Simulation summary

Calculations on Sr$_3$Ni$_7$N$_4$ (Immm) with r²SCAN yield a lowest plasma frequency ω$_p$ along any direction of 0.30 eV, an ω$_p$ (maximum over directions) of 2.14 eV, an a-axis plasma energy ħω_p of 2.14 eV, a plasma frequency along the b axis of 1.11 eV, a ħω_p,c of 0.30 eV and a √⟨v_F²⟩ of 1.83 10⁵ m/s. Calculations on MnPd4Au4 (I4/mmm) with r²SCAN yield a lowest plasma frequency ω$_p$ along any direction of 6.25 eV, an ω$_p$ (maximum over directions) of 6.38 eV, an a-axis plasma energy ħω_p of 6.38 eV, a plasma frequency along the b axis of 6.38 eV, a ħω_p,c of 6.25 eV and a √⟨v_F²⟩ of 8.76 10⁵ m/s. Calculations on TaSe$_5$ (Cmcm) with r2SCAN+D4 yield a lowest plasma frequency ω$_p$ along any direction of 0.62 eV, an ω$_p$ (maximum over directions) of 4.54 eV, an a-axis plasma energy ħω_p of 3.97 eV, a plasma frequency along the b axis of 0.62 eV, a ħω_p,c of 4.54 eV and a √⟨v_F²⟩ of 7.28 10⁵ m/s. Calculations on HoPdGa (Pnma) with GGA-PBEsol yield a lowest plasma frequency ω$_p$ along any direction of 3.11 eV, an ω$_p$ (maximum over directions) of 4.43 eV, a √⟨v_F²⟩ of 4.65 10⁵ m/s, a ρλ figure of merit of 15.2 10⁻¹⁶ Ω m², a (ρλ)_min (best transport axis) of 12.7 10⁻¹⁶ Ω m² and a worst-axis ρλ product of 23.8 10⁻¹⁶ Ω m². With r²SCAN, we obtain for PrPd₂Au₄ (I4/mmm) a lowest plasma frequency ω$_p$ along any direction of 3.43 eV, an ω$_p$ (maximum over directions) of 4.90 eV, an a-axis plasma energy ħω_p of 4.90 eV, a plasma frequency along the b axis of 4.90 eV, a ħω_p,c of 3.43 eV and a √⟨v_F²⟩ of 6.23 10⁵ m/s. With GGA-PBEsol, we obtain for Sr$_4$GaSi$_3$ (Pmm2) a lowest plasma frequency ω$_p$ along any direction of 0.75 eV, an ω$_p$ (maximum over directions) of 2.65 eV, an a-axis plasma energy ħω_p of 2.62 eV, a plasma frequency along the b axis of 2.65 eV, a ħω_p,c of 0.75 eV and a √⟨v_F²⟩ of 3.91 10⁵ m/s. Calculations on Zr2Ge (I4/mcm) with r²SCAN yield a lowest plasma frequency ω$_p$ along any direction of 2.82 eV, an ω$_p$ (maximum over directions) of 4.94 eV, an a-axis plasma energy ħω_p of 2.82 eV, a plasma frequency along the b axis of 2.82 eV, a ħω_p,c of 4.94 eV and a √⟨v_F²⟩ of 4.73 10⁵ m/s. Calculations on Sr$_4$Rh$_3$C$_5$ (C2/m) with r²SCAN yield a lowest plasma frequency ω$_p$ along any direction of 0.35 eV, an ω$_p$ (maximum over directions) of 3.17 eV, an a-axis plasma energy ħω_p of 0.64 eV, a plasma frequency along the b axis of 3.17 eV, a ħω_p,c of 1.39 eV and a √⟨v_F²⟩ of 3.41 10⁵ m/s.